First-principles data

Calculations on the (10-10) surface of Hf5In [P-62m] (4.7 Å film) with r2SCAN+D3(BJ) (remark: doubtful: it includes the strain energy of another functional's geometry) yield a specific surface energy of 2.40 J/m². With PBEsol, we obtain for the (100) surface of CsCuF3 [I4/mcm] (6.5 Å film) a specific surface energy of 0.23 J/m². Calculations on an orthorhombic LuGaO₃(100) slab (5.5 Å thick film) with MACE-MPA-0 (machine-learned potential) yield a specific surface energy of 1.22 J/m². With PET-OMat-S (machine-learned potential), we obtain for the (11-20) surface of Ba2MgAu [R3m] (9.5 Å film) a specific surface energy of 0.31 J/m². With r2SCAN+D3(BJ)-ATM, we obtain for a SrMg₅P₄(112̄0) slab [No. 164] (4.2 Å thick film) a specific surface energy of 0.97 J/m². With PET-OMAD-S (machine-learned potential), we obtain for a CaPtGa₂(001) slab [No. 63] (6.9 Å thick film) a specific surface energy of 1.08 J/m². With HISS, we obtain for a Pt₅NiGeSi₂(100) slab [No. 119] (3.9 Å thick film) (remark: doubtful: it includes the strain energy of another functional's geometry) a specific surface energy of 1.48 J/m². Calculations on the (001) surface of Ti2Nb [I4/mmm] (17.5 Å film) with HSE06 (remark: doubtful: it includes the strain energy of another functional's geometry) yield a specific surface energy of 1.64 J/m².